First-principles data

Compound; Space group; Functional; Remark; Result
Pd7Au3In; P1, no. 1; r2SCAN; -; electronic DOS at the Fermi energy 0.42 per eV per atom
CeSi2; I41/amd, no. 141; r2SCAN; metallic, and in good metals electrons carry most of the heat; "B/G ratio 2.12; P-wave velocity VP 4.94 km s⁻¹; transverse sound velocity 2.66 km s⁻¹; mean acoustic wave velocity 2.97 km s⁻¹; Debye temperature 324 K; minimum lattice thermal conductivity κ_min 0.77 W/mK"
MnCoZn; I4mm, no. 107; r2SCAN; -; "Im ε_inter at ħω = 3 eV 18; Im ε_inter at ħω = 5 eV 6.8"
Sr2ZnUO6; P21/c; r2SCAN; -; "conduction-band density-of-states effective mass 43 m₀; 300 K effective density of conduction-band states NC 7.1e+21 cm⁻³; spacing of the two lowest CBs 0.00 eV; hole effective mass 1.6 m₀; density-of-states mass md* for holes 5.1 m₀; Nv at 300 K 2.9e+20 cm⁻³"
Er3Co2Ge4; C2/m, no. 12; r2SCAN; -; "germanium 4p occupation number per atom 3.0; Ge 4p-band center vs. EF (occupied states) -3.17 eV"
Rb3Ag2NpBr9; P-3m1, no. 164; r2SCAN+U; -; maximum local spin magnetic moment μ_spin within a sphere 3.07 Bohr magnetons
Ba2Cu4BiSb3; P-4m2, no. 115; r2SCAN; metallic, and in good metals electrons carry most of the heat; "B/G ratio 2.17; P-wave velocity VP 3.62 km s⁻¹; transverse sound velocity 1.94 km s⁻¹; mean acoustic wave velocity 2.16 km s⁻¹; Debye temperature 223 K; minimum lattice thermal conductivity κ_min 0.50 W/mK"
GaBF4; I-42m, no. 121; r2SCAN; -; "gallium 4s occupation number per atom 1.9; barycentre of the filled part of the Ga 4s band referenced to the valence band edge Ev -1.10 eV; gallium 4p occupation number per atom 0.3; barycentre of the filled part of the Ga 4p band referenced to the valence band edge Ev -4.27 eV; boron 2p occupation number per atom 0.8; barycentre of the filled part of the B 2p band referenced to the valence band edge Ev -6.31 eV"